First-principles data

Compound, Space group, Case, Theory, Remark, Result
monoclinic Rb₂KTlI₄ (rubidium potassium thallium iodide), "P2/m, no. 10", -, r2SCAN shifted to the HSE06 gap with spin–orbit coupling, -, RI at 589 nm (almost normal to the bc plane) 1.93; refractive index at 3° from [001] at a wavelength of 589 nm 1.94; refractive index n along [010] at λ = 589 nm 1.95
Ba2AgN, R3m, -, r2SCAN+rVV10, -, energy separation ΔE to the next valence band 0.53 eV
tetragonal CaRu₂GaP (calcium ruthenium gallium phosphide), "I4mm, no. 107", -, DFT-r2SCAN, -, Ru 4d PDOS per atom integrated over occupied states 7.6; normalized first moment of the occupied Ru 4d projected density of states about E_F -2.29 eV; Ga 4s PDOS per atom integrated over occupied states 1.2; normalized first moment of the occupied Ga 4s projected density of states about E_F -6.79 eV; Ga 4p PDOS per atom integrated over occupied states 2.3; normalized first moment of the occupied Ga 4p projected density of states about E_F -2.90 eV
Ta2Cr4Zn3C3, C2/c, -, DFT-r2SCAN, -, C 2p PDOS per atom integrated over occupied states 3.3; normalized first moment of the occupied C 2p projected density of states about E_F -5.02 eV
trigonal HfTi₃C₂S₂, "P3m1, no. 156", -, DFT-r2SCAN, -, formation energy from the elements -1.43 eV/atom
monoclinic Np(SO₄)₂, "C2/m, no. 12", -, r2SCAN+U, -, volume 11.8 Å3/atom
monoclinic Rb₃LiCu₂Br₈ (rubidium lithium copper bromide), "C2/m, no. 12", -, r2SCAN+U+rVV10, -, mean atoms-in-molecules (AIM) basin volume for Rb 29.3 Å^3; mean atoms-in-molecules (AIM) basin volume for Li 3.9 Å^3; mean atoms-in-molecules (AIM) basin volume for Cu 14.2 Å^3; mean atoms-in-molecules (AIM) basin volume for Br 39.3 Å^3
rhombohedral RbErSeS, "R3m, no. 160", -, DFT-HSE06, 4f levels left out, computed minimum direct band gap 3.71 eV
tetragonal Sr₂Cu₆Sb₅ (strontium copper antimonide), "I4/mmm, no. 139", 121Sb Mössbauer spectrum, DFT-r2SCAN, -, average Mössbauer isomer shift (IS) referenced to InSb 1.10 mm/s
rhombohedral intermetallic MgAg₅, "R32, no. 155", -, DFT-r2SCAN, -, partial DOS of Ag 4d states at E_F per eV and Ag atom 0.035
rhombohedral HgSbAs, "R3m, no. 160", -, r2SCAN+rVV10, -, Hg 5d PDOS per atom integrated over occupied states 10; normalized first moment of the occupied Hg 5d projected density of states about E_F -6.83 eV; Sb 5s PDOS per atom integrated over occupied states 1.8; normalized first moment of the occupied Sb 5s projected density of states about E_F -9.54 eV; Sb 5p PDOS per atom integrated over occupied states 3.1; normalized first moment of the occupied Sb 5p projected density of states about E_F -3.94 eV
Li4CuP6O18, P1, -, r2SCAN+U, -, Curie temperature T_C 0.068 K; mean-field ordering temperature 0.17 K; θ_CW 0.17 K; total magnon bandwidth W_mag 0.18 meV
Sr2La3Co4FeO15, R3m, -, r2SCAN+U, -, density of states at the Fermi level 0.079 per eV per atom
monoclinic Y₅ScAs₆ (yttrium scandium arsenide), "C2/m, no. 12", -, DFT-r2SCAN, -, volume-normalised absorption cross-section of a small spherical particle in water over 400–700 nm 12 μm²/μm³; volume-normalised absorption cross-section of a small spherical particle in water over 700–1350 nm 3.7 μm²/μm³
trigonal Ge₂As₂Te₅, "P3̄m1, no. 164", -, r2SCAN+rVV10, -, conduction-band effective mass parallel to the ab plane 0.067 m0; electron effective mass along [001] 0.31 m0
La2MgSn8, P4/mmm, -, DFT-r2SCAN, -, volume-normalised absorption cross-section of a small spherical particle in water over 400–700 nm 14 μm²/μm³; volume-normalised absorption cross-section of a small spherical particle in water over 700–1350 nm 2.6 μm²/μm³
CaPt4Ga6, P-6m2, -, DFT-r2SCAN, -, imaginary part of the interband dielectric function at 3 eV 9.8; imaginary part of the interband dielectric function at 5 eV 7.4
monoclinic intermetallic ZrTi₂Au₆, "C2/m, no. 12", -, DFT-r2SCAN, -, mean Bader charge on zirconium atoms 1.84 e; mean Bader charge on titanium atoms 1.52 e; mean Bader charge on gold atoms -0.81 e
orthorhombic intermetallic Co₅IrAl₆, "Cmmm, no. 65", -, DFT-r2SCAN, -, net spin moment 0.00 μ_B/atom
orthorhombic Sc₃Sb (scandium antimonide), "Pmmn, no. 59", -, DFT-r2SCAN, -, absolute local spin moment on Sc including SOC 0.22 Bohr magnetons
rhombohedral KNa₂CeI₆ (potassium sodium cerium iodide), "R3, no. 146", -, r2SCAN+U, -, volume 43.3 Å3/atom
Ca2Au4Zn3In, P-4m2, -, DFT-r2SCAN, elastically unstable, D_calc 9.42 g/cm3
CrF3·9H2O, R3, -, DFT-HSE06, -, computed E_g 6.06 eV
rhombohedral Mn₂CrTi₃(PO₄)₆, "R3, no. 146", -, r2SCAN+U, -, elastic tensor component C11 239 GPa; elastic tensor component C12 105 GPa; elastic tensor component C13 90.3 GPa; elastic tensor component C33 202 GPa; elastic tensor component C44 60.2 GPa; elastic tensor component C14 -4.2 GPa
Ba2Au3GaAl4, P-4m2, -, DFT-r2SCAN, -, Ga 4p PDOS per atom integrated over occupied states 2.5; normalized first moment of the occupied Ga 4p projected density of states about E_F -2.91 eV; Al 3p PDOS per atom integrated over occupied states 2.4; normalized first moment of the occupied Al 3p projected density of states about E_F -2.82 eV
orthorhombic intermetallic Ba₂MgAg, "Cmcm, no. 63", -, DFT-r2SCAN, -, L* 83; a* (CIELAB colour) -3; b* 4; chroma (C*_ab) 5
cubic YSc₆Te₈ (yttrium scandium telluride), "Fm3̄m, no. 225", -, r2SCAN+rVV10, -, Y 4d PDOS per atom integrated over occupied states 2.1; Sc 3d PDOS per atom integrated over occupied states 1.9; normalized first moment of the occupied Sc 3d projected density of states about E_F -2.94 eV; Te 5s PDOS per atom integrated over occupied states 1.7; normalized first moment of the occupied Te 5s projected density of states about E_F -12.52 eV; Te 5p PDOS per atom integrated over occupied states 4.6
monoclinic Sc₂O₂IBr, "C2/m, no. 12", -, r2SCAN+rVV10 shifted to the HSE06 gap, -, "n(589 nm) for E ⊥ bc 2.09; refractive index n along [010] at λ = 589 nm 2.15; n (E ∥ c, λ = 589 nm) 2.19"
orthorhombic Ti₃C₂N, "Immm, no. 71", -, DFT-r2SCAN, -, elastic tensor component C11 560 GPa; elastic tensor component C12 133 GPa; elastic tensor component C13 135 GPa; elastic tensor component C22 569 GPa; elastic tensor component C23 132 GPa; elastic tensor component C33 559 GPa
TbFeSi, P4/nmm, -, DFT-r2SCAN, -, mean atoms-in-molecules (AIM) basin volume for Tb 18.7 Å^3; mean atoms-in-molecules (AIM) basin volume for Fe 13.4 Å^3; mean atoms-in-molecules (AIM) basin volume for Si 22.7 Å^3
monoclinic FeH₂I₅, "P2₁/m, no. 11", -, r2SCAN+U+rVV10, -, largest sphere-integrated spin magnetisation 3.78 Bohr magnetons
monoclinic intermetallic La₈Co₄Ag, "C2/m, no. 12", -, DFT-r2SCAN, -, Ag 4d PDOS per atom integrated over occupied states 9.7; normalized first moment of the occupied Ag 4d projected density of states about E_F -5.46 eV